Simulation summary

Formula & System & Theory & Remark & Result \\
\hline
amorphous indium-gallium oxide (1:2 In:Ga) & O atom (bonded to 3 Ga; 2.65 Å from the defect) at interstitial H (charge -1; as H on metal; nearest metals Ga at 1.5 Å, Ga at 2.5 Å, Ga at 3.0 Å, Ga at 3.1 Å and Ga at 3.3 Å) & HSE06 on r2SCAN geometries & such values missed their lab check; a learned potential made the glass; usually not the lowest form at this charge & ¹⁷O quadrupole coupling C_Q (eQV_zz/h) 6.70 MHz \\
a-InGaZnO (In:Ga:Zn = 3:1:1) & O atom (bonded to 4 In; 3.21 Å from the defect) at an O vacancy (charge 0; the missing O was bonded to 4 In; nearest metals In at 1.9 Å, In at 2.3 Å, In at 2.6 Å, In at 2.6 Å and In at 2.8 Å) & HSE06 on r2SCAN geometries & such values missed their lab check; a learned potential made the glass; it may ionize in a larger cell & ¹⁷O quadrupole coupling C_Q (eQV_zz/h) 3.32 MHz \\
amorphous In-Ga oxide (In:Ga = 2:1) & O atom (bonded to 1 In and 2 Ga; 2.87 Å from the defect) at an O vacancy holding two H (charge +2; as one H on metal and a hydroxyl; the missing O was bonded to 2 In and 2 Ga; nearest metals Ga at 1.9 Å, In at 2.2 Å, In at 2.3 Å, Ga at 3.3 Å and Ga at 3.5 Å) & LAK on r2SCAN geometries & such values missed their lab check; a learned potential made the glass & ¹⁷O quadrupole coupling C_Q (eQV_zz/h) 4.87 MHz \\
amorphous In-Zn oxide (In:Zn = 1:1) & O atom (bonded to 2 In and 2 Zn; 2.98 Å from the defect) at interstitial H (charge -1; as H on metal; nearest metals In at 1.8 Å, In at 1.9 Å, Zn at 2.9 Å, Zn at 3.0 Å and Zn at 3.2 Å) & r2SCAN & such values missed their lab check; a learned potential made the glass; usually not the lowest form at this charge & ¹⁷O quadrupole coupling C_Q (eQV_zz/h) 3.50 MHz; quadrupole asymmetry parameter η 0.32 \\